Calculated properties

DFT (r2SCAN) predicts that RbH [P63/mmc, #194] (lattice parameters set to CsH values) (remark: without LO-TO splitting) has a maximum zone-center phonon frequency (no LO-TO splitting) of 686 cm^-1.